1. Mg8PdAu2 (#71): r²SCAN volume 19.1 A^3/atom
2. Y3Ge2Si2 (#12), (001) slab, 6.7 Å film: GGA-PBEsol electronic density of states near the Fermi level (within about 0.2 eV) 0.625 states/eV per atom
3. Sc2InAl2N5 (#44), neutral vacancy on the Sc sublattice (site 2 of 2), 50-atom cell: HSE computed width of the largest electronic gap close to EF 2.766 eV, computed energy separation between the highest filled and lowest empty states 0.000 eV
4. Cd4ZnSSe4 (R3m), (11-20) surface, 6.3 Å film: GGA-PBEsol specific surface energy 0.37 J m⁻²
5. WAgCu (#107): SevenNet-l3i5 (machine-learned potential) bulk modulus K 170 GPa
6. HfZr4C5 (#139), (110) slab, 4.7 Å film: r2SCAN+SOC electronic density of states near the Fermi level (within about 0.2 eV) 0.082 states/eV per atom
7. Cu2CdGeSe2S2 (#42): MACE-MPA-0 (machine-learned potential) Hill-averaged shear modulus GH 21.43 GPa, modulus of elasticity (Hill average) 57.34 GPa, maximum zone-centre phonon frequency ω_max of the modelled cell 303.9 1/cm, mixing enthalpy with respect to I-42m Cu2CdGeSe4 and I-42m Cu2CdGeS4 4.922 meV atom⁻¹, Poisson's ratio (Hill) 0.338, aggregate compressional wave velocity VP 4.178 km/s
8. MgHgSe2 (#8), (010) slab, 8.6 Å film: HSE ionisation energy 6.40 eV
9. InGaAl3N5 (#8), neutral vacancy on the N sublattice (next to 2 Al and 2 Ga), 30-atom cell: r²SCAN average outward relaxation of the first-neighbor shell around the defect -0.021 Å, max. displacement of host atoms 0.090 Å
10. Cs2Al2P2S (C2/m), neutral P-on-S antisite, 35-atom cell, from the pure elements: r2SCAN+rVV10 formation energy 2.83 eV
11. KAgF3 (#62), (100) slab, 9.2 Å film: r²SCAN specific surface energy 0.30 J m⁻²
12. In5Ga3As8 (#6): HSE12s computed width of the largest electronic gap close to EF 0.631 eV, computed energy separation between the highest filled and lowest empty states 0.631 eV
13. CaCdOS (#25): GGA-PBEsol (remark: doubtful) directional harmonic mean hole mass ⟨1/mh*⟩⁻¹ 0.687 m0
14. Ba2MnB2O6 (C2/m), (100) surface, 12.5 Å film: r²SCAN (remark: not the ground state) specific surface energy 0.79 J m⁻²
15. MgGa (#187): GGA-PBEsol enthalpy of formation -0.09 eV atom⁻¹ [experiment: MgGa (I41/a): formation enthalpy = -26 kJ/mol, or -0.13474 eV/atom (referred to solid Mg and solid Ga)]
16. Co2NiPtB4 (Cm): SG4 volume 8.4 A^3/atom